| Formula | Case | Method | Remark | ¹¹⁵In quadrupole coupling C_Q (eQV_zz/h) [MHz] |
|---|---|---|---|---|
| low-density amorphous InGaZnO4 (5.24 g/cm³) | In atom (bonded to 6 O at 2.09 to 2.28 Å), no defects, quench #6 | r2SCAN with semicore states | such values missed their lab check, which had only other elements; a learned potential made the glass | -214 |